| compound | space group | functional | remark | hole mass (harmonic mean over directions) [m_e] |
|---|---|---|---|---|
| orthorhombic ZnHgMg₂Te₄ | Pmm2 | r2SCAN | - | 0.324 |
| Sr2AgO2Cl | R-3m | WC | doubtful | 5.259 |
| Na2SnGeTe4 | Fmm2 | r2SCAN+D3(BJ) | doubtful | 0.820 |
| CdZrPbO5 | P-1 | r2SCAN | doubtful | 2.514 |